First-principles data

MgO2Zn (Pmc21)
functional: r2SCAN
mean Mg Bader volume: 5.0 Å3
mean Zn Bader volume: 10.7 Å3
mean O Bader volume: 15.7 Å3

TiTa3Nb (C2/m)
functional: r2SCAN
magnetic moment: 0.08 μ_B/atom